DFT results

Zn3BeS4 (Amm2) was studied in PBEsol (remark: without LO-TO splitting), where its highest phonon wavenumber at q = 0 (without LO–TO splitting) equals 512 1/cm.
Within r²SCAN, half-Heusler PtTiGe (F-43m) (under biaxial strain of +3% in the (110) plane, other dimensions fixed) is found to have a lowest optical-branch frequency at the BZ center (negative for an imaginary mode) of 170.0 1/cm, an average ε_∞ of 18.61 and a static refractive index n(0) averaged over directions of 4.313.
Within HSE12s+SOC, ZrHf2CN2 (I4mm) is found to have a computed bandgap energy of 0.0 eV.
Within PBEsol, PtNaPO4 (I4/mcm) is found to have an elastic stiffness coefficient c44 of 15.58 GPa, a highest phonon frequency at q = 0 for the cell used in the calculation of 1048 1/cm, a Poisson's ratio (Hill) of 0.256, a speed of sound (longitudinal, polycrystalline) of 3.735 km/s, a polycrystalline transverse sound velocity of 2.139 km/s and a Debye temperature (elastic) of 288.1 K.
Within HSE06+D3(BJ), HfZr2S6 (P-31m) is found to have a computed bandgap energy of 1.7 eV.
Within HSE06, RhZr4Ge (I422) is found to have a bulk modulus B_0 of 132 GPa.
MgNaAs (F-43m) was studied in PBEsol, where its formation enthalpy equals -0.5 eV/atom.
As measured, LaS2 (phase not stated) has a formation enthalpy of -156.7 kcal/mol (298 K). LaS2 (Immm) was studied in r²SCAN, where its formation enthalpy equals -2.1 eV/atom.